DFT results

compound & symmetry & case & functional & result \\
\hline
tetragonal CaCo$_{2}$SiSb & I4mm, tetragonal & (001) in-plane biaxial strain of +2.4% & HSE06 & calculated band gap 0.00 eV \\
monoclinic Cs$_{2}$AcLaSe$_{4}$ (cesium actinium lanthanum selenide) & P2/m, monoclinic & - & PBEsol & energy of formation -1.79 eV per atom \\
tetragonal Na$_{2}$Mg$_{2}$SbP & P4/nmm, tetragonal & 2/2 superlattice & r2SCAN & density 2.823 g/cm³; mean distance to the nearest neighbour 2.834 Å; lattice constant a 4.482 Å; lattice constant c 14.49 Å; mean distance from Sb to its 9 nearest neighbours 3.108 Å; mean distance from P to its 9 nearest neighbours 2.977 Å \\
trigonal SrCaNI & P$\bar{3}$m1, trigonal & - & SG4 & calculated band gap 1.97 eV \\